Crystal	Symmetry	System	Method	Result
In3AlAs3Sb	Pm, no. 6	-	DFT-r2SCAN	lattice constant a 6.098 Å; b lattice parameter 4.315 Å; unit-cell parameter c 8.667 Å
FeCoGa2	P4/mmm, no. 123	-	DFT-r2SCAN	lattice constant a 4.080 Å; unit-cell parameter c 2.917 Å
TiPdGe	P31m	Ta substituting for Ti, 1 in 9	DFT-r2SCAN	lattice constant a 6.583 Å; unit-cell parameter c 3.734 Å; average distance from the dopant site to its 11 nearest neighbors 2.865 Å; volumetric strain based on volume per atom 0.106 %
GaAlP2	P3m1, no. 156	N incorporated on the P sublattice (next to 1 Al and 3 Ga), 1 in 18	DFT-r2SCAN	lattice constant a 3.814 Å; unit-cell parameter c 6.277 Å; average distance from the dopant site to its 4 nearest neighbors 2.047 Å; volumetric strain based on volume per atom -3.009 %
ZnIn2GeO6	R3, no. 146	-	DFT-r2SCAN	lattice constant a 5.272 Å; unit-cell parameter c 13.93 Å
scandium oxychloride	-	Te incorporated on the Cl sublattice in a sheet, 1 in 8	DFT-HSE06	lattice constant a 3.499 Å; b lattice parameter 3.942 Å; z_max − z_min of the atomic positions 6.039 Å; average distance from the dopant site to its 2 nearest neighbors 2.947 Å; relative change in area per atom 0.704 %
RbTaSBr4	C2, no. 5	-	r2SCAN+D3(BJ)	lattice constant a 12.07 Å; b lattice parameter 5.208 Å; unit-cell parameter c 7.336 Å
Y3Ru2Al9	Immm, no. 71	Ga incorporated on the Al sublattice (8-fold site), 1 in 18	DFT-r2SCAN	lattice constant a 4.310 Å; b lattice parameter 9.539 Å; unit-cell parameter c 12.41 Å; average distance from the dopant site to its 8 nearest neighbors 2.652 Å; volumetric strain based on volume per atom -0.099 %
Y2ScInN4	Pmm2, no. 25	-	DFT-r2SCAN	lattice constant a 3.352 Å; b lattice parameter 4.794 Å; unit-cell parameter c 6.648 Å
La3YIn4	P4/mmm	-	DFT-r2SCAN	lattice constant a 3.880 Å; unit-cell parameter c 15.85 Å
Ru2Al3	I4/mmm	Ta substituting for Ru, 1 in 10	DFT-r2SCAN	lattice constant a 3.091 Å; unit-cell parameter c 14.50 Å; average distance from the dopant site to its 14 nearest neighbors 2.848 Å; volumetric strain based on volume per atom 2.497 %
RaHfO3	Pm-3m, no. 221	-	DFT-r2SCAN	lattice constant a 4.205 Å
Li2CuRhO4	P2/m	-	DFT-r2SCAN	lattice constant a 5.329 Å; b lattice parameter 2.808 Å; unit-cell parameter c 5.593 Å
NiGa5	I4/mcm, no. 140	-	DFT-r2SCAN	lattice constant a 6.262 Å; unit-cell parameter c 9.628 Å
In2GaAl3N6	R3, no. 146	-	DFT-r2SCAN	lattice constant a 5.643 Å; unit-cell parameter c 15.94 Å
Zn5SSe2Te2	I-4m2, no. 119	Al incorporated on the Zn sublattice (next to 4 Te), 1 in 15	DFT-r2SCAN	lattice constant a 4.125 Å; unit-cell parameter c 28.96 Å; average distance from the dopant site to its 4 nearest neighbors 2.630 Å; volumetric strain based on volume per atom 1.544 %
SrAl2Te4	Cccm, no. 66	Ge incorporated on the Al sublattice, 1 in 8	DFT-r2SCAN	lattice constant a 6.782 Å; b lattice parameter 11.86 Å; unit-cell parameter c 11.88 Å; average distance from the dopant site to its 4 nearest neighbors 2.733 Å; volumetric strain based on volume per atom 0.225 %
Zn2SnTe4	Fmm2, no. 42	-	DFT-r2SCAN	lattice constant a 8.653 Å; b lattice parameter 8.657 Å; unit-cell parameter c 12.12 Å; ρ_calc 5.559 g cm⁻³; nearest-neighbor distance averaged over all atoms 2.676 Å; mean separation ⟨d⟩ between tin and its 4 closest neighbors 2.785 Å
Mg4Au3Cu	R-3m	-	DFT-r2SCAN	lattice constant a 4.571 Å; unit-cell parameter c 22.50 Å
CoNi	P-6m2, no. 187	Au incorporated on the Ni sublattice, 12.5% Au	DFT-PBEsol	lattice constant a 2.483 Å; unit-cell parameter c 4.058 Å; average distance from the dopant site to its 12 nearest neighbors 2.539 Å; volumetric strain based on volume per atom 4.244 %
In3GaN4	I-42m, no. 121	Sn incorporated on the In sublattice (site 2 of 2), 16.7% Sn	DFT-r2SCAN	lattice constant a 4.879 Å; unit-cell parameter c 9.797 Å; average distance from the dopant site to its 4 nearest neighbors 2.129 Å; volumetric strain based on volume per atom 0.973 %
pyrite-type lead dioxide	-	Au incorporated on the Pb sublattice, 1 in 8	DFT-r2SCAN	lattice constant a 5.346 Å; average distance from the dopant site to its 6 nearest neighbors 2.041 Å; volumetric strain based on volume per atom -1.157 %
B2 iron monoaluminide	-	Mo incorporated on the Fe sublattice, 1 in 16	DFT-PBEsol	lattice constant a 2.877 Å; average distance from the dopant site to its 8 nearest neighbors 2.586 Å; volumetric strain based on volume per atom 2.175 %
LaYAg2	Fm-3m, no. 225	Li incorporated on the Ag sublattice, 1 in 16	DFT-r2SCAN	lattice constant a 7.463 Å; average distance from the dopant site to its 8 nearest neighbors 3.281 Å; volumetric strain based on volume per atom 0.378 %